First-principles data

crystal	space group	method	result
AlGaPt2Ti2	No. 187	r2SCAN	Ga 4p PDOS per atom integrated over occupied states 2.5; occupied Ga 4p band center relative to the Fermi level -3.80 eV; Al 3p PDOS per atom integrated over occupied states 2.5; occupied Al 3p band center relative to the Fermi level -3.54 eV
AuO8RuS2	No. 2	r2SCAN	O 2p PDOS per atom integrated over occupied states 4.8; band center ε_2p − E_VBM of occupied O states -5.30 eV
P2Pd8Sb	No. 12	r2SCAN	Pd 4d PDOS per atom integrated over occupied states 9.2; occupied Pd 4d band center relative to the Fermi level -3.27 eV; Sb 5s PDOS per atom integrated over occupied states 1.6; occupied Sb 5s band center relative to the Fermi level -10.36 eV; Sb 5p PDOS per atom integrated over occupied states 3.3; occupied Sb 5p band center relative to the Fermi level -4.38 eV
C18H14BrN3O2S	No. 2	r2SCAN+rVV10	C 2p PDOS per atom integrated over occupied states 2.7; band center ε_2p − E_VBM of occupied C states -5.12 eV; H 1s PDOS per atom integrated over occupied states 0.7; band center ε_1s − E_VBM of occupied H states -6.09 eV; O 2p PDOS per atom integrated over occupied states 4.4; band center ε_2p − E_VBM of occupied O states -4.32 eV
BrK3Mo2O7	No. 194	r2SCAN	Br 4p PDOS per atom integrated over occupied states 5.7; band center ε_4p − E_VBM of occupied Br states -0.18 eV
Cu5Pt6Sn	No. 65	r2SCAN	Pt 5d PDOS per atom integrated over occupied states 9.1; occupied Pt 5d band center relative to the Fermi level -3.17 eV; Cu 3d PDOS per atom integrated over occupied states 9.7; occupied Cu 3d band center relative to the Fermi level -2.37 eV; Sn 5s PDOS per atom integrated over occupied states 1.4; occupied Sn 5s band center relative to the Fermi level -8.66 eV
O6PdRbTe	No. 149	r2SCAN	Rb 4p PDOS per atom integrated over occupied states 6.0; occupied Rb 4p band center relative to the Fermi level -8.06 eV; Pd 4d PDOS per atom integrated over occupied states 7.7; occupied Pd 4d band center relative to the Fermi level -4.00 eV; Te 5s PDOS per atom integrated over occupied states 0.7; occupied Te 5s band center relative to the Fermi level -9.18 eV
AgSnZn	No. 139	r2SCAN	Sn 5p PDOS per atom integrated over occupied states 2.6; occupied Sn 5p band center relative to the Fermi level -3.21 eV
Mg3Ga5	Cmcm	r2SCAN	Ga 4s PDOS per atom integrated over occupied states 1.2; occupied Ga 4s band center relative to the Fermi level -6.80 eV; Ga 4p PDOS per atom integrated over occupied states 2.6; occupied Ga 4p band center relative to the Fermi level -3.52 eV
B2O6RbSb	No. 31	r2SCAN	B 2p PDOS per atom integrated over occupied states 1.1; band center ε_2p − E_VBM of occupied B states -4.88 eV; O 2p PDOS per atom integrated over occupied states 5.0; band center ε_2p − E_VBM of occupied O states -2.82 eV
Cu6VZn5	No. 65	r2SCAN	V 3d PDOS per atom integrated over occupied states 4.1; occupied V 3d band center relative to the Fermi level -1.71 eV; Cu 3d PDOS per atom integrated over occupied states 9.8; occupied Cu 3d band center relative to the Fermi level -3.45 eV; Zn 3d PDOS per atom integrated over occupied states 10; occupied Zn 3d band center relative to the Fermi level -7.72 eV
C14F8S4	No. 14	r2SCAN+rVV10	C 2p PDOS per atom integrated over occupied states 2.3; band center ε_2p − E_VBM of occupied C states -6.36 eV; S 3p PDOS per atom integrated over occupied states 3.8; band center ε_3p − E_VBM of occupied S states -3.82 eV; F 2p PDOS per atom integrated over occupied states 5.1; band center ε_2p − E_VBM of occupied F states -7.15 eV
Ge2V2Y	No. 139	r2SCAN	Ge 4p PDOS per atom integrated over occupied states 3.1; occupied Ge 4p band center relative to the Fermi level -3.16 eV
MnNaS3Zr	No. 63	r2SCAN	Mn 3d PDOS per atom integrated over occupied states 5.5; occupied Mn 3d band center relative to the Fermi level -3.26 eV; Zr 4d PDOS per atom integrated over occupied states 2.9; S 3p PDOS per atom integrated over occupied states 4.8; occupied S 3p band center relative to the Fermi level -4.20 eV
Ag2AlGaO4	No. 164	r2SCAN	Al 3p PDOS per atom integrated over occupied states 0.7; band center ε_3p − E_VBM of occupied Al states -4.67 eV; O 2p PDOS per atom integrated over occupied states 5.1; band center ε_2p − E_VBM of occupied O states -3.65 eV
InPt4Ti3	No. 51	r2SCAN	Ti 3d PDOS per atom integrated over occupied states 2.8; occupied Ti 3d band center relative to the Fermi level -2.29 eV; Pt 5d PDOS per atom integrated over occupied states 8.9; occupied Pt 5d band center relative to the Fermi level -4.12 eV; In 5s PDOS per atom integrated over occupied states 1.2; occupied In 5s band center relative to the Fermi level -7.21 eV